Computed values

HSE06 hybrid DFT run on In₅AuLa in P4/mmm, neutral In on the La site (In_La), supercell size: 28 atoms finished: electronic density of states near the Fermi level (within about 0.4 eV) = 0.383 states/eV per atom
HISS run on Al₇Rh₂Ru₅ in P2/m, Zn atom occupying an Al lattice site (Zn_Al) (site 3 of 4), 1 in every 14 substituted finished: electronic density of states near the Fermi level (within about 0.4 eV) = 0.348 states/eV per atom
DFT (PBEsol) run on Zn₂AgY₃Mg₃ in P31m finished: electronic density of states near the Fermi level (within about 0.4 eV) = 0.861 states/eV per atom
optB88-vdW run on L12 Rh₃Ta in Pm-3m finished: electronic density of states near the Fermi level (within about 0.4 eV) = 0.618 states/eV per atom